C₆H₈I₄N₄Pb in C2/c by r2SCAN+rVV10 → formation enthalpy -0.2 eV atom⁻¹
Ca2Ni3Ga4 in Fmmm by DFT-r2SCAN → D(EF) 0.50 per eV per atom
Y2InSn3 in Cmmm by DFT-r2SCAN → formation enthalpy -0.6 eV atom⁻¹
Cs2Hg3CdF12 in R-3m by DFT-r2SCAN → mean atoms-in-molecules (AIM) basin volume for Cs 41.2 Å³, mean atoms-in-molecules (AIM) basin volume for Hg 16.8 Å³, mean atoms-in-molecules (AIM) basin volume for Cd 14.2 Å³, mean atoms-in-molecules (AIM) basin volume for F 16.9 Å³
Nb3Mo2Ru in P4/mmm by DFT-r2SCAN → intraband plasma frequency 5.62 eV, root-mean-square Fermi velocity 5.03 ×10⁵ m/s, product of electrical resistivity ρ and carrier mean free path λ 9.06 ×10⁻¹⁶ Ω m², minimum plasma frequency 4.82 eV, largest intraband plasma frequency 5.98 eV, resistivity × MFP along the best axis 8.23 ×10⁻¹⁶ Ω m²
GdI₂Br in C2/m by r2SCAN+rVV10 shifted to the HSE06 gap → static index of refraction (electronic only) 1.96, ε_inf 3.84, refractive index at a wavelength of 589 nm 2.02, birefringence Δn at long wavelengths 0.066, birefringence value (Δn) at λ = 589 nm 0.079, Abbe coefficient 21
SrZn11Al in C2/m by DFT-r2SCAN → intraband plasma frequency 5.48 eV, root-mean-square Fermi velocity 9.55 ×10⁵ m/s, product of electrical resistivity ρ and carrier mean free path λ 16.7 ×10⁻¹⁶ Ω m², minimum plasma frequency 4.65 eV, largest intraband plasma frequency 6.80 eV, resistivity × MFP along the best axis 11.9 ×10⁻¹⁶ Ω m²
CaZn₃Al₂ in P6/mmm by DFT-r2SCAN → electric field gradient (EFG) Vzz at calcium nuclei 1.22 ×10²¹ V/m², EFG asymmetry parameter η at the Ca site 0.00, Ca quadrupolar coupling magnitude 1.20 MHz, highest-frequency Ca NQR line 0.258 MHz, electric field gradient (EFG) Vzz at zinc nuclei -1.02 ×10²¹ V/m², EFG asymmetry parameter η at the Zn site 0.77
SrSnS₂ in Pmc2₁ by r2SCAN + SOC → Eg (r2SCAN+SOC) 0.66 eV
LaAuGa in C2/m by DFT-r2SCAN → average volume per atom 24 A^3/atom
FeCoRhGa in F4̄3m by DFT-r2SCAN → nearest-neighbour Co–Ga distance 2.54 Å, nearest-neighbour Fe–Co distance 2.54 Å, nearest-neighbour Fe–Rh distance 2.54 Å
La5ZnPb3 in P63/mcm by DFT-r2SCAN → total spin magnetization with SOC 2.44 μB per formula unit
LaZn3Ge in Cmcm by DFT-r2SCAN → real permittivity ε′ at 633 nm 2.8, imaginary part of the dielectric function at 633 nm 21
Ca₃BN₃ in P4/mmm by r2SCAN shifted to the HSE06 gap → refractive index perpendicular to the c axis at 589 nm 2.22, refractive index along the c axis at 589 nm 2.71
ZnScGaO₄ in Imma by r2SCAN + SOC → Eg (r2SCAN+SOC) 3.35 eV
LaRhAg2 in I4/mmm by DFT-r2SCAN → D(EF) 0.21 per eV per atom
Sr₂CaCl₆ in P4₂/mnm by DFT-r2SCAN → Eg (r2SCAN, no SOC) 6.06 eV
MgIr₂Sn in P4/mmm by DFT-r2SCAN → average volume per atom 16 A^3/atom
Zr3Ru4Sb in R-3m by DFT-r2SCAN → Zr 4d orbital occupancy per atom 2.9, occupied Zr 4d band center relative to the Fermi level -3.32 eV, Ru 4d orbital occupancy per atom 7.5, occupied Ru 4d band center relative to the Fermi level -3.01 eV, Sb 5s orbital occupancy per atom 1.4, occupied Sb 5s band center relative to the Fermi level -11.41 eV
NaLiSnF₆ in P3̄1c by DFT-HSE06 → calculated smallest direct band-gap energy Eg,dir 8.00 eV, calculated band gap in the presence of spin-orbit coupling 7.92 eV, calculated lowest direct bandgap including spin-orbit interaction 7.99 eV
ZrPd2Pt5 in Fmmm by DFT-r2SCAN → small-sphere absorption in water over the 400–700 nm range 12 μm²/μm³, small-sphere absorption in water over the 700–1350 nm range 2.9 μm²/μm³
W₂Ir₉Pt in P4/mmm by DFT-r2SCAN → unscreened Drude plasma energy 5.44 eV, lowest principal unscreened plasma frequency 3.89 eV, Q_LSP (−ε′/ε″) at 633 nm 0.11, opaque-surface solar absorptance α_sol 30 %, T_vis of a 10 nm film 8 %, spectral width of the indefinite-permittivity range 0.00 eV
CsCl-type NdMg by DFT-r2SCAN → average Bader charge of Nd 0.59 e, average Bader charge of Mg -0.59 e
Ag3AlTe4 in I-42m by r2SCAN+rVV10 → reflectance at 450 nm 15 %, reflectance at 550 nm 6 %, reflectance at 633 nm 12 %, reflectance at 650 nm 19 %